Simulation summary

According to PBEsol, Mg4Pt3 in R-3m (remark: without LO-TO splitting) has a top optical phonon of 317 cm⁻¹.